DFT results

Compound, Symmetry, System, Theory, Remark, Result, experiment
zinc-blende GaN, F-43m, -, RPBE+D3, -, bulk modulus 180 GPa, "GaN (wurtzite, P63mc): bulk modulus = 207 GPa (single crystal, X-ray diffraction)"
TaWNb, Amm2, using the TaWMo cell parameters, r2SCAN meta-GGA, -, calculated energy band gap 0.00 eV, -
GaAl2N3, P63mc, -, DFT-LDA, -, total energy minus that of the P3m1 configuration in which 33% of pairs are unlike 0.057 meV per atom, -
ZrSn3C4, P-43m, +1% [001] uniaxial strain, RPBE, -, conduction-band effective mass 0.39 m0, -
monoclinic NaOH, P21/m, -, GW (G0W0@PBE), -, calculated energy band gap 5.66 eV, -
HfTiS2Se2, -, 2D sheet, HSE06 hybrid DFT, "doubtful: the step to a band edge, which was taken from another method's bands, may not hold here", ionisation energy 5.78 eV, -
Ta2CAl, R-3m, -, DFT (PBEsol), -, volume per atom 14.4 Å3/atom, -
Ti2WCoSi4, Pm, -, MACE-MPA-0 (machine-learned potential), -, volume per atom 13.7 Å3/atom, -
MoAg, Cmmm, -, MACE-MPA-0 (machine-learned potential), -, lowest optical phonon frequency at Γ (imaginary shown as negative) 81.49 cm-1, -
ZrSiO4, P4/mmm, -, DFT (PBEsol), -, "theoretical density 5.361 g/cm3; mean nearest-neighbour distance 2.061 Å; cell parameter a 3.408 Å; unit cell dimension c 4.890 Å; ⟨dNN⟩ (Si site, 8-fold coordination) 2.043 Å", "ZrSiO4 (zircon, I41/amd): density = 4.6 g/cm³ (298 K)"
In2AlAs2Sb, P3m1, under an applied pressure of 2 GPa, DFT (PBE), -, calculated energy band gap 0.00 eV, -
W2S3Se, -, 2D sheet, HSE06@PBE, -, calculated energy band gap 2.36 eV, -
Ba2ZrTiO6, Amm2, sheared by +2.25% between the [010] and [100] axes, PBE+U, doubtful, hole effective mass (harmonic mean over directions) 1.206 m0, -
SrCaSnZrO6, F-43m, -, DFT (PBEsol), -, calculated energy band gap 3.88 eV, -
TiPt3Si4, Pm, ε_biax = -1.5% in the (001) plane, r2SCAN meta-GGA, -, cell parameter a 5.461 Å; b-axis length 3.513 Å; unit cell dimension c 6.291 Å; theoretical density 10.26 g/cm3; mean nearest-neighbour distance 2.441 Å; d_min(Si–first shell) 2.396 Å, -
HfSeS, P-3m1, ε_biax = +1.5% in the (0001) plane, PBE+D3(BJ), -, out-of-plane strain normal to (0001) -0.593 %, -
GaTe, -, "2D sheet, using the GaSe cell parameters", DFT-LDA, -, ionisation energy 4.54 eV, -
CsCl-type CsBr, -, -, r2SCAN meta-GGA, -, calculated energy band gap 5.17 eV, "band gap = 7.3 eV (CsCl type, mostly low-temperature values)"
Pb2SSe, C2/m, "+3% (001) biaxial strain, out-of-plane dimension fixed", DFT (PBEsol), doubtful: the gap is so narrow that the bands may be inverted, conduction-band effective mass 0.13 m0, -
Mg6HgTe7, R3m, -, r2SCAN+D3(BJ), -, hole effective mass (harmonic mean over directions) 0.293 m0, -
PtPdSi2, Pmn21, -1% [100] uniaxial strain, DFT (PBEsol), -, maximum first-shell Pt–neighbour separation r_max 2.889 Å; average lateral strain 0.402 %, -
YMnBi2, I4/mmm, "+4.5% (100) biaxial strain, out-of-plane dimension fixed", DFT (PBE), -, density of electronic states g(E) within roughly 0.2 eV on either side of the Fermi level 0.520 states/eV per atom; spin polarization near EF -48.48 %; maximum spin magnetic moment on a single atom 3.991 μB; E(ε) − E(0) 34.80 meV per atom; average in-plane stress (tensile positive) 4.520 GPa, -
MoSeTe, P-3m1, -, RPBE, -, calculated direct band gap 1.278 eV, -
Ga6P5As, C222, -, DFT-LDA, -, hole effective mass (harmonic mean over directions) 0.179 m0, -